Calculated properties

## Cs$_2$PbSn$_2$Te$_4$ [#12]
HSE06 results
min. internuclear distance: 2.850 angstrom

## Ti$_6$C$_5$O [#12]
r2SCAN results
min. internuclear distance: 2.105 angstrom

## HfTiN [#12]
r2SCAN results
min. internuclear distance: 2.088 angstrom

## MgLa2ZrO6 [P21/c]
HSE06 results
min. internuclear distance: 2.079 angstrom

## Y$_6$GaTe$_5$ [#12]
r2SCAN results
min. internuclear distance: 2.845 angstrom

## La$_3$PdZn [#12]
r2SCAN results
min. internuclear distance: 2.461 angstrom

## La$_3$Ga$_2$Ge$_4$ [#12]
r2SCAN results
min. internuclear distance: 2.533 angstrom

## AuCu$_2$In$_4$ [#12]
r2SCAN results
min. internuclear distance: 2.608 angstrom

## Sr$_6$S$_5$Se [#12]
HSE06 results
min. internuclear distance: 2.989 angstrom

## Ga$_5$AlN$_3$Sb$_3$ [#8]
HSE06 results
min. internuclear distance: 1.847 angstrom

## TaV$_2$N [#12]
r2SCAN results
min. internuclear distance: 1.953 angstrom

## Sr$_4$RhAg [#15]
r2SCAN results
min. internuclear distance: 3.068 angstrom

## RuPSe [#14]
r2SCAN results
min. internuclear distance: 2.392 angstrom

## CoSi (cobalt monosilicide) [#14]
r2SCAN results
min. internuclear distance: 2.281 angstrom

## LaO$_2$ [#12]
HSE06 results
min. internuclear distance: 1.458 angstrom

## Fr$_2$Zn$_2$Te$_3$ [#12]
HSE06 results
min. internuclear distance: 2.629 angstrom